GaRhBa (No. 129) by r²SCAN+rVV10 → resistivity times mean free path along worst axis 182 ×10⁻¹⁶ Ω m²
Al2ZnPt3Zr3 (No. 38) by r2SCAN meta-GGA → resistivity times mean free path along worst axis 79.6 ×10⁻¹⁶ Ω m²
Sn4Ga4Ba3 (No. 71) by r2SCAN meta-GGA → resistivity times mean free path along worst axis 78.3 ×10⁻¹⁶ Ω m²
TmB2C2 (No. 127) by r2SCAN meta-GGA → resistivity times mean free path along worst axis 15.5 ×10⁻¹⁶ Ω m²
NiVSi (No. 62) by r2SCAN meta-GGA → resistivity times mean free path along worst axis 151 ×10⁻¹⁶ Ω m²
Sc2MgRh4Zn (R-3m) by r2SCAN meta-GGA → resistivity times mean free path along worst axis 12.1 ×10⁻¹⁶ Ω m²
BiSn2As (No. 166) by r²SCAN+rVV10 → resistivity times mean free path along worst axis 10.3 ×10⁻¹⁶ Ω m²
SnCu2KF8 (No. 2) by r²SCAN+U → resistivity times mean free path along worst axis 688 ×10⁻¹⁶ Ω m², spin polarisation of current -100 %
CoMnAs (No. 189) by r2SCAN meta-GGA → resistivity times mean free path along worst axis 25.1 ×10⁻¹⁶ Ω m², spin polarisation of current 35 %
Pt4Pd7Ni (No. 164) by r2SCAN meta-GGA → resistivity times mean free path along worst axis 16.8 ×10⁻¹⁶ Ω m², spin polarisation of current -4 %
Sc2Co2Sn2C (C2/m) by r2SCAN meta-GGA → resistivity times mean free path along worst axis 34.8 ×10⁻¹⁶ Ω m²
Au4Ba3Sb4 (No. 12) by r²SCAN+rVV10 → resistivity times mean free path along worst axis 94.6 ×10⁻¹⁶ Ω m²
Zn2Au8Ge (No. 8) by r2SCAN meta-GGA → resistivity times mean free path along worst axis 20.2 ×10⁻¹⁶ Ω m²
WAlB4 (Immm) by r2SCAN meta-GGA → resistivity times mean free path along worst axis 11.5 ×10⁻¹⁶ Ω m²
Fe5Pd6Au (Immm) by r2SCAN meta-GGA → resistivity times mean free path along worst axis 14.7 ×10⁻¹⁶ Ω m², spin polarisation of current 77 %
NiFeAs (No. 129) by r2SCAN meta-GGA → resistivity times mean free path along worst axis 12.0 ×10⁻¹⁶ Ω m², spin polarisation of current 40 %
InVSc2C (No. 123) by r2SCAN meta-GGA → resistivity times mean free path along worst axis 39.6 ×10⁻¹⁶ Ω m², spin polarisation of current 61 %
Mg18Ba5Si13 (No. 189) by r2SCAN meta-GGA → resistivity times mean free path along worst axis 526 ×10⁻¹⁶ Ω m²
ZnRhNi2 (No. 65) by r2SCAN meta-GGA → resistivity times mean free path along worst axis 8.42 ×10⁻¹⁶ Ω m², spin polarisation of current 1 %
Zn5Dy (No. 191) by r2SCAN meta-GGA → resistivity times mean free path along worst axis 15.5 ×10⁻¹⁶ Ω m²
Ga4Ag8Sr (No. 139) by r2SCAN meta-GGA → resistivity times mean free path along worst axis 19.4 ×10⁻¹⁶ Ω m²
CoHf6As2 (No. 189) by r2SCAN meta-GGA → resistivity times mean free path along worst axis 48.5 ×10⁻¹⁶ Ω m²
InZn3 (No. 63) by r2SCAN meta-GGA → resistivity times mean free path along worst axis 13.8 ×10⁻¹⁶ Ω m²
InZnCuNb (No. 47) by r2SCAN meta-GGA → resistivity times mean free path along worst axis 18.4 ×10⁻¹⁶ Ω m²